* Fe₂O₃(0001) slab (space group R3̄c), 6.6 Å thick film: PBEsol surface energy 1.40 J/m²; vs measured: Fe2O3 (haematite, R-3c): mean surface energy = 1.357 J/m² (surface free energy in vacuo)
* AgNi(110) slab (space group Pm3̄m), 8.5 Å thick film: PBEsol surface energy 1.44 J/m²
* Cs₂Se₃(100) slab (space group Cmc2₁), 12.2 Å thick film: PET-OMAD-S (machine-learned potential) surface energy 0.18 J/m²
* W₃GeSi₅(010) slab (space group Cm), 6.8 Å thick film: PBEsol surface energy 2.42 J/m²